First-principles data

| crystal | space group | system | method | remark | substitution energy [eV] |
|---|---|---|---|---|---|
| La2Pd3ZnSn4 | C222 | Ag substituting for Pd (5-fold site), 1 in 9 | r²SCAN | - | 1.23 |
| ZrV2Te6 | - | P substituting for Te (next to 2 V and 1 Zr) in a sheet, 1 in 18 | MACE-MPA-0 (machine-learned potential) | - | 0.32 |
| YB6 | Pm-3m | Sn_Y defect, 1 out of 8 | PET-OMat-S (machine-learned potential) | - | 4.35 |
| MgAu2Ga | P63/mmc | Al_Ga defect, 1 out of 8 | r²SCAN | - | -0.41 |
| L12 AuCu3 | - | Ca_Au defect, 1 out of 8 | SG4 | - | 1.19 |
| Hf2Ge | I4/mcm | Y_Hf defect, 1 out of 16 | SOGGA | doubtful: it includes the strain energy of another functional's geometry | 0.74 |
| LaTiO3 | R-3c | Cl_O defect, 1 out of 18 | SevenNet-l3i5 (machine-learned potential) | - | 3.91 |
| Pt8Al2Si | P-1 | Cu_Pt defect (10-fold site), 1 out of 24 | PBEsol | - | 0.25 |
| Zr5Ge3 | P63/mcm | Ta substituting for Zr (15-fold site), 1 in 20 | r2SCAN+D3(BJ)-ATM+SOC | doubtful: it includes the strain energy of another functional's geometry | 1.41 |
| Ca3AsP2 | P-62m | Ga_As defect, 1 out of 6 | SCAN+rVV10 | doubtful: it includes the strain energy of another functional's geometry | 2.11 |
| Sn7Ge2Si5 | R3m | Al substituting for Ge (next to 1 Si and 3 Sn), 1 in 6 | GAM | doubtful: it includes the strain energy of another functional's geometry | 1.37 |
| rock-salt SnSe | - | P_Se defect, 1 out of 16 | optB86b-vdW | doubtful: it includes the strain energy of another functional's geometry | 1.06 |
| Ca2MgPd3Sb4 | P-4m2 | Sc substituting for Ca, 1 in 8 | SG4 | doubtful: it includes the strain energy of another functional's geometry | 0.80 |
| zeta-Cu10Sn3 | P63/m | Ag_Cu defect (site 2 of 4), 1 out of 20 | HSE06 | - | 0.33 |
| InS | Pnnm | Zn_S defect, 1 out of 16 | r²SCAN | - | 3.80 |
| VSnS2Se2 | P-3m1 | In substituting for Sn, 1 in 4 | r2SCAN+D3(BJ) | - | 0.31 |